1. ordered BiSb0.5As0.5 in Pm, no. 6: RPBE+D3 (remark: doubtful: it includes the strain energy of another functional's geometry) mixing enthalpy with respect to R3m BiSb and R3m BiAs 21.07 meV per atom
2. ordered BiSb0.75As0.25 in R3m, no. 160: PW91 (remark: doubtful: it includes the strain energy of another functional's geometry) mixing enthalpy with respect to R3m BiSb and R3m BiAs 15.71 meV per atom